First-principles data

At the r2SCAN+rVV10 level, PdAuBi3 (Pm, monoclinic) shows a net magnetic moment μ of 0.0 μ_B/atom.

At the DFT-HSE06 level, ordered Ga0.25Al0.75Te (P3m1, trigonal) shows a calculated electronic band gap of 1.4 eV.

At the r2SCAN+rVV10 level, BiSiTe3 (R-3) shows a bulk modulus of 23 GPa.

At the r2SCAN+rVV10 level, In3Se (R-3m, rhombohedral) shows a V/N of 26 Å³/atom.